Formula  Space group  System  Functional  Result
Sn2GeSi5  Cm  neutral Si interstitial, 32-atom cell  DFT (PBE)  maximum displacement of a host atom from its unrelaxed position 1.923 Å
InGaAl2P4  R3m, rhombohedral  -  DFT (PBEsol)  average volume per atom 21.5 Å³ per atom